Computed values

- ThN, slab model of the (001) surface, ~13 Å thick: HSE06 near-Fermi-level density of states (DOS, window half-width ≈ 0.2 eV) 0.349 states/eV per atom